DFT results

According to r2SCAN+rVV10, TaCuK2Se4 (Fddd) has a calculated direct band gap with SOC of 2.26 eV.